First-principles data

Task: estimate the BLYP result for V3Co (space group Pm-3n) (with the lattice vectors of V3Ir).
Answer: net magnetic moment μ 0.00 μB/atom

Q: What does LDA give for NiGa (space group Pm-3m) (with the lattice vectors of RuGa)?
A: The net magnetic moment μ is 0.00 μB/atom.

Task: estimate the r2SCAN result for B2 CoGa (with the lattice vectors of CoAl).
Answer: net magnetic moment μ 0.16 μB/atom

Task: estimate the PBEsol result for TiPt2 (space group Cmmm) (remark: doubtful).
Answer: net magnetic moment μ 0.12 μB/atom

Task: estimate the PBE result for HfNiGe (space group F-43m) (with the lattice vectors of HfNiSn).
Answer: net magnetic moment μ 0.00 μB/atom

Task: estimate the PBEsol result for VNi3 (space group I4/mmm) (on the lattice of NbNi3).
Answer: net magnetic moment μ 0.00 μB/atom

Q: What does PBE give for MoCoCu2 (space group P4mm) (with the lattice vectors of TiCoCu2)?
A: The net magnetic moment μ is 0.00 μB/atom.

Q: What does SCAN give for Ru2Si (space group P-62m) (with the lattice vectors of Pd2Si)?
A: The net magnetic moment μ is 0.28 μB/atom.